First-principles data

Calculations on a freestanding sheet of zinc telluride ZnTe in R-3m, rhombohedral (number of layers: 1) with LDA yield a VBM depth below vacuum of 5.0 eV. Experiment gives ZnTe (cubic) an ionisation energy of 5.76 eV (298 K, photoelectric threshold). With mTASK, we obtain for the (010) surface plane of scandium tantalum oxide ScTaO4 in Pmn2_1, orthorhombic (slab thickness = 12.6 Å) a VBM depth below vacuum of 7.2 eV. With LDA, we obtain for the (010) surface of Pb4SSeTe2 in C2/m (4.4 Å film) a VBM depth below vacuum of 4.9 eV. Calculations on a freestanding sheet of HfSn2S3Se3 with rVV10 yield a VBM depth below vacuum of 6.1 eV. Calculations on the (11-20) surface plane of cesium gold arsenide Cs5AuAs2 in R-3m, rhombohedral (slab thickness = 15.3 Å) with PBEsol yield a VBM depth below vacuum of 2.0 eV. Calculations on the (010) surface plane of thallium mercury selenide Tl2HgSe2 in Pbam, orthorhombic (slab thickness = 17.1 Å) with HSE06 yield a VBM depth below vacuum of 5.4 eV. With r²SCAN+D3(BJ), we obtain for the (111) surface plane of antifluorite Mg2Ge (slab thickness = 14.7 Å) a VBM depth below vacuum of 3.3 eV. With LDA, we obtain for the (101) surface plane of rubidium strontium antimonide RbSrSb in P4/nmm, tetragonal (slab thickness = 9.3 Å) a VBM depth below vacuum of 3.0 eV. Calculations on a sheet of InGa3Se3S in Pm (2 layers) with r²SCAN+D4 (remark: doubtful) yield a VBM depth below vacuum of 5.9 eV. Calculations on the (001) surface plane of potassium copper sulfide KCuS in Pnma, orthorhombic (slab thickness = 6.2 Å) with HSE06 yield a VBM depth below vacuum of 4.1 eV. Calculations on the (100) surface of PbFCl-type CeOCl in P4/nmm (4.0 Å film) with PBEsol+U yield a VBM depth below vacuum of 5.4 eV. Calculations on the (11-20) surface plane of rubidium gold telluride RbAuTe in P6_3/mmc, hexagonal (slab thickness = 7.0 Å) with PBEsol yield a VBM depth below vacuum of 4.3 eV.